Computed values

r2SCAN predicts that Y<sub>5</sub>N<sub>4</sub> [I4/mmm, No. 139] has a crystallographic density D<sub>x</sub> of 5.62 g cm⁻³, a signed distance to the hull of all other phases (positive above) of 40 meV per atom, an atomisation energy per atom of 6.12 eV atom⁻¹ and a N(E<sub>F</sub>) of 0.27 per eV per atom. r2SCAN gives YCuZn<sub>4</sub> [P-6m2, No. 187] a compression modulus of 99 GPa. r²SCAN+rVV10 gives PNO<sub>5</sub> [P2<sub>1</sub>, No. 4] a formation enthalpy of -1.2 eV atom⁻¹. r2SCAN predicts that NaOsSb<sub>2</sub> [P-1, No. 2] (non-spin-polarized) has a V/N of 24 Å³ per atom.